r²SCAN run on ZrAu₄In in Cmmm, orthorhombic finished: ΔEf = -0.45 eV/atom